Within r2SCAN, Mg2AlSn (space group P2_1/m) is found to have a resistivity times mean free path along worst axis of 36.1 ×10⁻¹⁶ Ω m².

K3LiZn2F9 (space group P-3m1) was studied in r2SCAN, where its resistivity times mean free path along worst axis equals 218 ×10⁻¹⁶ Ω m² and its spin polarisation of current equals -100 %.

Ca2Au3Al5 (space group Cmc2_1) was studied in r2SCAN, where its resistivity times mean free path along worst axis equals 57.4 ×10⁻¹⁶ Ω m².

SrAg4Au2 (space group Cmmm) was studied in r2SCAN, where its resistivity times mean free path along worst axis equals 17.3 ×10⁻¹⁶ Ω m².

Within r2SCAN+rVV10, Tl3Cr2ZrSe6 (space group C2/m) is found to have a resistivity times mean free path along worst axis of 96.6 ×10⁻¹⁶ Ω m² and a spin polarisation of current of 99 %.

Within r2SCAN, Ti2V2In (space group I4/mmm) is found to have a resistivity times mean free path along worst axis of 410 ×10⁻¹⁶ Ω m².

Ti4Au2CN (space group P-3m1) was studied in r2SCAN, where its resistivity times mean free path along worst axis equals 21.3 ×10⁻¹⁶ Ω m².

CaNi4In6 (space group I-42m) was studied in r2SCAN, where its resistivity times mean free path along worst axis equals 29.1 ×10⁻¹⁶ Ω m².

Within r2SCAN, Sr10Ge6F (space group I-42m) is found to have a resistivity times mean free path along worst axis of 264 ×10⁻¹⁶ Ω m² and a spin polarisation of current of -32 %.

Fe4RhPd4 (space group I4/mmm) was studied in r2SCAN, where its resistivity times mean free path along worst axis equals 13.3 ×10⁻¹⁶ Ω m² and its spin polarisation of current equals 76 %.

Within r2SCAN, Co2Ni5Cu (space group Immm) is found to have a resistivity times mean free path along worst axis of 13.7 ×10⁻¹⁶ Ω m² and a spin polarisation of current of 71 %.

HfGa2-type TiAl2 was studied in r2SCAN, where its resistivity times mean free path along worst axis equals 35.4 ×10⁻¹⁶ Ω m².

V6FeRh (space group Cmmm) was studied in r2SCAN, where its resistivity times mean free path along worst axis equals 11.5 ×10⁻¹⁶ Ω m² and its spin polarisation of current equals -11 %.

Ti2Nb6Rh (space group C2/m) was studied in r2SCAN, where its resistivity times mean free path along worst axis equals 11.5 ×10⁻¹⁶ Ω m².

Within r2SCAN, WMn2 (space group P6_3/mmc) is found to have a resistivity times mean free path along worst axis of 25.5 ×10⁻¹⁶ Ω m².

Within r2SCAN, Sc2IrPd3Si4 (space group P-4m2) is found to have a resistivity times mean free path along worst axis of 15.1 ×10⁻¹⁶ Ω m².